Simulation summary

| Crystal | Symmetry | Case | Theory | Remark | Result |
|---|---|---|---|---|---|
| ScHf₂Cu₉ | C2/m, No. 12 | substitutional gold on the copper site (Au(Cu)) (site 3 of 3), 1-in-27 replacement | DFT (PBEsol) | - | density of states within about 0.4 eV of the Fermi energy 0.806 states/eV per atom |
| orthorhombic LaTiO₃ | - | substitutional phosphorus on the oxygen site (P(O)) (4-fold site), 1-in-24 replacement | r2SCAN+D3(BJ)-ATM | doubtful: it includes the strain energy of another functional's geometry | energy of substitution 5.38 eV |
| Ti₃NbRu₃Co | Amm2, No. 38 | substitutional manganese on the cobalt site (Mn(Co)), 1-in-4 replacement | DFT (PBEsol) | - | a-axis length 3.050 Å; b 8.639 Å; c lattice constant 8.598 Å; average nearest-neighbor distance at the 14-coordinate dopant site 2.796 Å; relative variation of the volume per atom -0.157 % |
| Sc6PtSe2 | P-62m | - | hybrid DFT (HSE06) | - | volume 20.2 Å³ per atom |